DFT results

Rb₂LiAlH₆ [Fm3̄m, #225], Ba incorporated on the Rb sublattice, 1 of 8 replaced by DFT-r2SCAN → substitution energy -0.16 eV
CoSi₄ [P3₁21, #152], Ir incorporated on the Co sublattice, 1 of 6 replaced by DFT-HSE06 → substitution energy -1.29 eV
ZrS [P4/nmm], Ir substituting for Zr, 1 in 16 by DFT (LDA) (remark: doubtful: it includes the strain energy of another functional's geometry) → substitution energy 2.78 eV
MgPb₄S₅ [C2/m, #12], Au incorporated on the Pb sublattice (site 1 of 2), 1 of 12 replaced by r2SCAN+rVV10 (remark: doubtful) → substitution energy 2.14 eV
BaTa2O6 [C2/m], Mo substituting for Ta, 1 in 12 by SOGGA (remark: doubtful: it includes the strain energy of another functional's geometry) → substitution energy 3.70 eV
Sr₂Au₂Bi [P4/mbm, #127], In incorporated on the Au sublattice, 1 of 12 replaced by DFT-PBEsol → substitution energy 0.65 eV
scheelite HfGeO₄, Cu incorporated on the Ge sublattice, 1 of 4 replaced by DFT-r2SCAN → substitution energy 6.28 eV
CaPt₄Ga₆ [P6̄m2, #187], Ag incorporated on the Pt sublattice (10-fold site), 1 of 12 replaced by DFT-PBEsol (remark: doubtful) → substitution energy 1.38 eV